Computed values

diamond cubic Si in Fd-3m, interstitial N, in its lowest form at each charge | DFT-HSE06 | ΔE^f (q = 0, hydrostatic, ΔV/V_0 = -1.5%) 40 meV | ΔE^f (q = 0, hydrostatic, ΔV/V_0 = +1.5%) -40 meV | change in defect formation energy at -2% biaxial strain in the (001) plane, most favorable orientation, charge state 0 -312 meV | change in defect formation energy at +2% biaxial strain in the (001) plane, most favorable orientation, charge state 0 -252 meV | strain-induced shift in formation energy for the lowest-energy defect orientation, uniaxial stress along [110], -1% strain, q = 0 -142 meV | strain-induced shift in formation energy for the lowest-energy defect orientation, uniaxial stress along [110], +1% strain, q = 0 -62 meV
4H-silicon carbide, molybdenum dopant on a silicon site (Mo(Si)), lowest-energy configuration for each charge state | DFT-HSE06 (remark: not checked against measurements) | formation enthalpy change ΔH_f of the defect (q = +1, E_F = E_VBM) at -1.5% hydrostatic volumetric strain 128 meV | formation enthalpy change ΔH_f of the defect (q = +1, E_F = E_VBM) at +1.5% hydrostatic volumetric strain -124 meV | formation energy at -2% (001) biaxial strain relative to the unstrained crystal, charge state +1, Fermi level at the valence band maximum 450 meV | formation energy at +2% (001) biaxial strain relative to the unstrained crystal, charge state +1, Fermi level at the valence band maximum -293 meV | formation enthalpy change of the defect in charge state +1 with uniaxial loading along [100] to -1% strain, preferred orientation, Fermi energy at the valence-band edge 124 meV | formation enthalpy change of the defect in charge state +1 with uniaxial loading along [100] to +1% strain, preferred orientation, Fermi energy at the valence-band edge -51 meV